When orthorhombic CSi3 (Pmn2_1, No. 31) ((100) in-plane biaxial strain of -1%) is calculated with MS-B86bl, the mean atomic volume is 14.7 Å³ per atom. We ran rSCAN on MgSnTe2 (R-3m) and found that its mean atomic volume is 29.7 Å³ per atom.